Calculated properties

Calculations on Ba3Au intermetallic (P4/mmm, #123) with DFT-r2SCAN yield an unscreened free-carrier plasma energy ħω_p of 2.78 eV, a smallest principal Drude plasma energy ħω_p of 2.52 eV, an energy of the lowest-lying plasmon of 7.91 eV, a plasmonic quality factor −ε_1/ε_2 at 633 nm of 0.44, a solar absorptance of an opaque sample of 46 % and a fraction of daylight transmitted by a 10-nm-thick film of 48 %.
Calculations on Hf2Zr3NbN6 (hafnium zirconium niobium nitride) (C2/m, #12) with DFT-r2SCAN yield an unscreened free-carrier plasma energy ħω_p of 5.96 eV, a smallest principal Drude plasma energy ħω_p of 5.33 eV, an energy of the lowest-lying plasmon of 3.50 eV, a width of the transparency window above the plasmon of 0.00 eV, a plasmonic quality factor −ε_1/ε_2 at 633 nm of 2.5 and a solar absorptance of an opaque sample of 19 %.
With DFT-r2SCAN, we obtain for LaNi4Ga6 intermetallic (P-6m2, #187) an unscreened free-carrier plasma energy ħω_p of 4.64 eV, a smallest principal Drude plasma energy ħω_p of 3.68 eV, an energy of the lowest-lying plasmon of 14.37 eV, a plasmonic quality factor −ε_1/ε_2 at 633 nm of 0.51, a solar absorptance of an opaque sample of 37 % and a fraction of daylight transmitted by a 10-nm-thick film of 29 %.
Calculations on BaAu2GaAl intermetallic (I-4m2, #119) with DFT-r2SCAN yield an unscreened free-carrier plasma energy ħω_p of 5.21 eV, a smallest principal Drude plasma energy ħω_p of 3.77 eV, an energy of the lowest-lying plasmon of 9.94 eV, a plasmonic quality factor −ε_1/ε_2 at 633 nm of 0.40, a solar absorptance of an opaque sample of 37 % and a fraction of daylight transmitted by a 10-nm-thick film of 23 %.
Calculations on Ca4LaGa5 intermetallic (P4/mmm, #123) with DFT-r2SCAN yield an unscreened free-carrier plasma energy ħω_p of 5.13 eV, a smallest principal Drude plasma energy ħω_p of 4.49 eV, an energy of the lowest-lying plasmon of 11.32 eV, a plasmonic quality factor −ε_1/ε_2 at 633 nm of 0.65, a solar absorptance of an opaque sample of 34 % and a fraction of daylight transmitted by a 10-nm-thick film of 29 %.
With DFT-r2SCAN, we obtain for Mg2InGa8 (P4/mmm) an unscreened free-carrier plasma energy ħω_p of 7.83 eV, a smallest principal Drude plasma energy ħω_p of 6.92 eV, an energy of the lowest-lying plasmon of 13.25 eV, a plasmonic quality factor −ε_1/ε_2 at 633 nm of 1.4, a solar absorptance of an opaque sample of 15 % and a fraction of daylight transmitted by a 10-nm-thick film of 10 %.
Calculations on Y3RuGa3 intermetallic (C2/m, #12) with DFT-r2SCAN yield an unscreened free-carrier plasma energy ħω_p of 2.27 eV, a smallest principal Drude plasma energy ħω_p of 1.50 eV, an energy of the lowest-lying plasmon of 14.07 eV, a solar absorptance of an opaque sample of 47 %, a fraction of daylight transmitted by a 10-nm-thick film of 31 % and a spectral width of the hyperbolic regime of 0.00 eV.
With DFT-r2SCAN, we obtain for MgZrHg2 intermetallic (P4/mmm, #123) an unscreened free-carrier plasma energy ħω_p of 5.50 eV, a smallest principal Drude plasma energy ħω_p of 4.98 eV, an energy of the lowest-lying plasmon of 12.84 eV, a solar absorptance of an opaque sample of 39 %, a fraction of daylight transmitted by a 10-nm-thick film of 19 % and a spectral width of the hyperbolic regime of 0.00 eV.
With DFT-r2SCAN, we obtain for Nb3VMo8 intermetallic (Immm, #71) an unscreened free-carrier plasma energy ħω_p of 6.66 eV, a smallest principal Drude plasma energy ħω_p of 6.39 eV, an energy of the lowest-lying plasmon of 11.10 eV, a plasmonic quality factor −ε_1/ε_2 at 633 nm of 0.01, a solar absorptance of an opaque sample of 34 % and a fraction of daylight transmitted by a 10-nm-thick film of 15 %.
With DFT-r2SCAN, we obtain for ordered Hf0.5Ti1.5Ru (P4/mmm, #123) an unscreened free-carrier plasma energy ħω_p of 3.90 eV, a smallest principal Drude plasma energy ħω_p of 3.19 eV, an energy of the lowest-lying plasmon of 9.90 eV, a solar absorptance of an opaque sample of 41 %, a fraction of daylight transmitted by a 10-nm-thick film of 17 % and a spectral width of the hyperbolic regime of 0.00 eV.
With DFT-r2SCAN, we obtain for Nb2AuAl intermetallic (I4/mmm, #139) an unscreened free-carrier plasma energy ħω_p of 5.23 eV, a smallest principal Drude plasma energy ħω_p of 4.24 eV, a solar absorptance of an opaque sample of 42 %, a fraction of daylight transmitted by a 10-nm-thick film of 17 % and a ⟨ε_2^inter⟩ (800–2500 nm) of 23.
With DFT-r2SCAN, we obtain for Th2Zn2In intermetallic (Cmmm, #65) an unscreened free-carrier plasma energy ħω_p of 2.92 eV, a smallest principal Drude plasma energy ħω_p of 2.68 eV, an energy of the lowest-lying plasmon of 13.57 eV, a plasmonic quality factor −ε_1/ε_2 at 633 nm of 0.33, a solar absorptance of an opaque sample of 35 % and a fraction of daylight transmitted by a 10-nm-thick film of 15 %.
With DFT-r2SCAN, we obtain for ZrZn2Ge2 (Cmcm) an unscreened free-carrier plasma energy ħω_p of 3.71 eV, a smallest principal Drude plasma energy ħω_p of 2.76 eV, an energy of the lowest-lying plasmon of 16.86 eV, a solar absorptance of an opaque sample of 39 %, a fraction of daylight transmitted by a 10-nm-thick film of 13 % and a spectral width of the hyperbolic regime of 0.00 eV.
Calculations on Sc6Ni5Cu intermetallic (Cmmm, #65) with DFT-r2SCAN yield an unscreened free-carrier plasma energy ħω_p of 5.75 eV, a smallest principal Drude plasma energy ħω_p of 5.60 eV, an energy of the lowest-lying plasmon of 13.33 eV, a plasmonic quality factor −ε_1/ε_2 at 633 nm of 0.11, a solar absorptance of an opaque sample of 40 % and a fraction of daylight transmitted by a 10-nm-thick film of 49 %.
With r2SCAN+rVV10, we obtain for SbTeSe3 (P21/m, #11) an unscreened free-carrier plasma energy ħω_p of 2.71 eV, a smallest principal Drude plasma energy ħω_p of 0.19 eV, an energy of the lowest-lying plasmon of 1.12 eV, an interband transition threshold of 0.43 eV, a width of the transparency window above the plasmon of 0.00 eV and a solar absorptance of an opaque sample of 60 %.
With DFT-r2SCAN, we obtain for PdSnSb (F-43m) an unscreened free-carrier plasma energy ħω_p of 6.54 eV, an energy of the lowest-lying plasmon of 14.65 eV, a plasmonic quality factor −ε_1/ε_2 at 633 nm of 0.27, a solar absorptance of an opaque sample of 35 %, a fraction of daylight transmitted by a 10-nm-thick film of 18 % and a ⟨ε_2^inter⟩ (800–2500 nm) of 18.
With DFT-r2SCAN, we obtain for MgPd5In2 intermetallic (I4/mmm, #139) an unscreened free-carrier plasma energy ħω_p of 6.12 eV, a smallest principal Drude plasma energy ħω_p of 5.05 eV, a plasmonic quality factor −ε_1/ε_2 at 633 nm of 0.73, a solar absorptance of an opaque sample of 32 %, a fraction of daylight transmitted by a 10-nm-thick film of 37 % and a spectral width of the hyperbolic regime of 0.00 eV.
Calculations on RhTi3Te6 (rhodium titanium telluride) (R-3, #148) with DFT-r2SCAN yield an unscreened free-carrier plasma energy ħω_p of 2.36 eV, a smallest principal Drude plasma energy ħω_p of 2.22 eV, an energy of the lowest-lying plasmon of 18.18 eV, a solar absorptance of an opaque sample of 52 %, a fraction of daylight transmitted by a 10-nm-thick film of 34 % and a spectral width of the hyperbolic regime of 0.00 eV.
With DFT-r2SCAN, we obtain for Ti2MoRh9 intermetallic (P4/mmm, #123) an unscreened free-carrier plasma energy ħω_p of 5.41 eV, a smallest principal Drude plasma energy ħω_p of 4.97 eV, an energy of the lowest-lying plasmon of 9.55 eV, a plasmonic quality factor −ε_1/ε_2 at 633 nm of 0.00, a solar absorptance of an opaque sample of 32 % and a fraction of daylight transmitted by a 10-nm-thick film of 7 %.
With DFT-r2SCAN, we obtain for Al5Si (P-62m) an unscreened free-carrier plasma energy ħω_p of 11.73 eV, a smallest principal Drude plasma energy ħω_p of 11.49 eV, an energy of the lowest-lying plasmon of 16.67 eV, a plasmonic quality factor −ε_1/ε_2 at 633 nm of 3.0, a solar absorptance of an opaque sample of 7 % and a fraction of daylight transmitted by a 10-nm-thick film of 7 %.
Calculations on Hf2ZrRu intermetallic (P4/mmm, #123) with DFT-r2SCAN yield an unscreened free-carrier plasma energy ħω_p of 4.72 eV, a smallest principal Drude plasma energy ħω_p of 3.97 eV, an energy of the lowest-lying plasmon of 13.35 eV, a solar absorptance of an opaque sample of 42 %, a fraction of daylight transmitted by a 10-nm-thick film of 23 % and a spectral width of the hyperbolic regime of 0.00 eV.
With DFT-r2SCAN, we obtain for Sc7Rh2S2 (scandium rhodium sulfide) (Imm2, #44) an unscreened free-carrier plasma energy ħω_p of 1.51 eV, a smallest principal Drude plasma energy ħω_p of 1.04 eV, an energy of the lowest-lying plasmon of 10.72 eV, a plasmonic quality factor −ε_1/ε_2 at 633 nm of 0.08, a solar absorptance of an opaque sample of 49 % and a fraction of daylight transmitted by a 10-nm-thick film of 40 %.
Calculations on AuIn2Te (R-3m) with r2SCAN+rVV10 yield an unscreened free-carrier plasma energy ħω_p of 6.21 eV, a smallest principal Drude plasma energy ħω_p of 5.98 eV, an energy of the lowest-lying plasmon of 12.08 eV, a plasmonic quality factor −ε_1/ε_2 at 633 nm of 0.63, a solar absorptance of an opaque sample of 29 % and a fraction of daylight transmitted by a 10-nm-thick film of 21 %.
Calculations on CuAgZn6 (Pmm2) with DFT-r2SCAN yield an unscreened free-carrier plasma energy ħω_p of 8.31 eV, a smallest principal Drude plasma energy ħω_p of 7.81 eV, an energy of the lowest-lying plasmon of 11.78 eV, a solar absorptance of an opaque sample of 25 %, a fraction of daylight transmitted by a 10-nm-thick film of 14 % and a spectral width of the hyperbolic regime of 0.00 eV.
With DFT-r2SCAN, we obtain for TiVIn2 intermetallic (P4/mmm, #123) an unscreened free-carrier plasma energy ħω_p of 3.08 eV, a smallest principal Drude plasma energy ħω_p of 2.71 eV, an energy of the lowest-lying plasmon of 13.28 eV, a solar absorptance of an opaque sample of 49 %, a fraction of daylight transmitted by a 10-nm-thick film of 22 % and a spectral width of the hyperbolic regime of 0.00 eV.
Calculations on Y3AuAl3Ge2 (yttrium gold aluminum germanide) (P-62m, #189) with DFT-r2SCAN yield an unscreened free-carrier plasma energy ħω_p of 3.28 eV, a smallest principal Drude plasma energy ħω_p of 2.43 eV, an energy of the lowest-lying plasmon of 14.96 eV, a solar absorptance of an opaque sample of 45 %, a fraction of daylight transmitted by a 10-nm-thick film of 21 % and a spectral width of the hyperbolic regime of 0.00 eV.
With DFT-r2SCAN, we obtain for Fe2Ir intermetallic (Cmcm, #63) an unscreened free-carrier plasma energy ħω_p of 5.33 eV, a smallest principal Drude plasma energy ħω_p of 5.05 eV, an energy of the lowest-lying plasmon of 22.95 eV, a solar absorptance of an opaque sample of 41 %, a fraction of daylight transmitted by a 10-nm-thick film of 22 % and a spectral width of the hyperbolic regime of 0.00 eV.
Calculations on LaYPdAg intermetallic (F-43m, #216) with DFT-r2SCAN yield an unscreened free-carrier plasma energy ħω_p of 4.70 eV, an energy of the lowest-lying plasmon of 5.24 eV, a solar absorptance of an opaque sample of 42 %, a fraction of daylight transmitted by a 10-nm-thick film of 40 % and a ⟨ε_2^inter⟩ (800–2500 nm) of 22.
Calculations on Sc2IrPt3Si4 (scandium iridium platinum silicide) (P-4m2, #115) with DFT-r2SCAN yield an unscreened free-carrier plasma energy ħω_p of 4.39 eV, a smallest principal Drude plasma energy ħω_p of 4.27 eV, an energy of the lowest-lying plasmon of 19.72 eV, a solar absorptance of an opaque sample of 48 %, a fraction of daylight transmitted by a 10-nm-thick film of 27 % and a spectral width of the hyperbolic regime of 0.00 eV.
Calculations on Hf3Ni2Ru intermetallic (P4/mmm, #123) with DFT-r2SCAN yield an unscreened free-carrier plasma energy ħω_p of 4.62 eV, a smallest principal Drude plasma energy ħω_p of 4.00 eV, an energy of the lowest-lying plasmon of 13.63 eV, a solar absorptance of an opaque sample of 44 %, a fraction of daylight transmitted by a 10-nm-thick film of 31 % and a spectral width of the hyperbolic regime of 0.00 eV.
Calculations on SrMgN (strontium magnesium nitride) (Cmcm, #63) with r2SCAN+rVV10 yield an unscreened free-carrier plasma energy ħω_p of 3.03 eV, a smallest principal Drude plasma energy ħω_p of 0.82 eV, an energy of the lowest-lying plasmon of 1.69 eV, an interband transition threshold of 1.34 eV, a width of the transparency window above the plasmon of 0.41 eV and a solar absorptance of an opaque sample of 60 %.
Calculations on V4CoIr4 intermetallic (I4/mmm, #139) with DFT-r2SCAN yield an unscreened free-carrier plasma energy ħω_p of 3.77 eV, a smallest principal Drude plasma energy ħω_p of 3.11 eV, a solar absorptance of an opaque sample of 36 %, a fraction of daylight transmitted by a 10-nm-thick film of 8 %, a spectral width of the hyperbolic regime of 0.00 eV and a ⟨ε_2^inter⟩ (800–2500 nm) of 49.